DFT results

| formula | symmetry | method | result |
|---|---|---|---|
| monoclinic InAl<sub>5</sub>PAs<sub>5</sub> | Cm | MACE-MPA-0 (machine-learned potential) | formation energy per atom -0.45 eV/atom |
| Ta2N | P-3m1 | RPBE | cell volume per atom 13.8 Å³/atom |
| trigonal ZrSSe | P3m1 | rev-vdW-DF2 | G<sub>Hill</sub> 24.37 GPa; VRH Young's modulus 59.50 GPa; stiffness matrix element C11 121.3 GPa; stiffness matrix element C12 25.31 GPa; stiffness matrix element C13 9.12 GPa |
| orthorhombic Co<sub>2</sub>NiAl | Pmmm | DFT (PBE) | net magnetization 0.66 μ_B/atom |